With hybrid DFT (HSE06), we obtain for BaSrAgB2S6 (Cm) (remark: doubtful: it includes the strain energy of another functional's geometry) an alloy formation enthalpy from the C2/m parent compounds Ba2AgB2S6 and Sr2AgB2S6 of 1.948 meV per atom.